formula  system  functional  remark  transition level below conduction band (+1/-1) [eV]
F_O defect in amorphous InGaZnO4 with a low mass density of 4.75 g cm⁻³  O site originally coordinated by three Zn at 1.95, 2.00 and 2.05 Å and one In at 2.06 Å  DD-PBE0  a learned potential made the glass; not checked against measurements; one site in one model  -0.34